With r2SCAN with HSE06 band edges, we obtain for the oxygen self-interstitial in orthorhombic zinc selenite (space group Pnma) (in the growth environment that most promotes this defect) (remark: further charges may be stable) a formation energy with Fermi level in mid gap of 2.69 eV.
With r²SCAN, we obtain for the tetragonal YFeSi(001) surface (space group P4/nmm) (top layer Y, then Si) a work function of 2.83 eV.
With r²SCAN, we obtain for a neutral silicon vacancy in reidite (zirconium silicate) (space group I4$_{1}$/a) (Si-rich chemical potentials) a formation energy of 13.93 eV.
With r²SCAN, we obtain for an isolated Al solute atom in L10-ordered MnIr (remark: it replaces Mn; with a chemical potential of -0.91 eV for the replaced atom) a heat of solution from its element of -1.50 eV.